{"compound": "PdAgGa3", "space_group": "C2/m", "method": "DFT-r2SCAN", "CIE L*": 85, "a* value": 2, "CIE 1976 b* coordinate": 2, "metric chroma C*_ab": 2}
{"compound": "PtCu3Au2", "space_group": "Cmmm", "method": "DFT-r2SCAN", "nearest-neighbour Pt–Cu distance [angstrom]": 2.61, "nearest-neighbour Cu–Au distance [angstrom]": 2.64}
{"compound": "Mn3SnO8", "space_group": "P2", "method": "r²SCAN+U", "main component V_zz of the EFG tensor at Sn [×10²¹ V/m²]": -5.40, "EFG asymmetry parameter η at the Sn site": 0.71}
{"compound": "stishovite (SiO2)", "method": "DFT-r2SCAN", "electron occupation of the 3p subshell per silicon atom": 0.9, "centre of gravity of the occupied Si 3p states with respect to the top of the valence band [eV]": -6.43, "electron occupation of the 2p subshell per oxygen atom": 5.1, "centre of gravity of the occupied O 2p states with respect to the top of the valence band [eV]": -4.38}